- amorphous InGaZnO4 of low density (5.24 g/cm³), Ga atom (bonded to 4 O at 1.82 to 1.95 Å), defect-free, quenched sample 3: HSE06 on r2SCAN geometries (remark: such values missed their lab check; a learned potential made the glass; the sign means little, as η is near 1) C_Q (e²qQ/h) of ⁷¹Ga -19.2 MHz